Calculated properties

With PET-OMat-S (machine-learned potential), we obtain for B3P2Sb (P3m1, #156) (-1.5% equibiaxial strain in (0001)) a mean atomic volume of 13.6 Å³ per atom.